Calculated properties

Ba_Al in wurtzite AlN was studied in DD-RSH-CAM (remark: this charge state isn't settled), where its distance from the Ba atom to its nearest neighbour, N (charge +3) equals 2.36 Å and its displacement of the Ba atom from the lattice site (charge +3) equals 0.02 Å.